{"compound": "Ta5NbCd4", "space_group": "Cmmm", "method": "MS-PBEl", "remark": "doubtful: it includes the strain energy of another functional's geometry", "energy of mixing from Ta3Cd2 and Nb3Cd2 in the I4/mmm structure [meV/atom]": 1.095}